Calculated properties

Crystal; Symmetry; Method; Volume [Å³ per atom]
NiPdGa; Pnma; r2SCAN meta-GGA; 13.1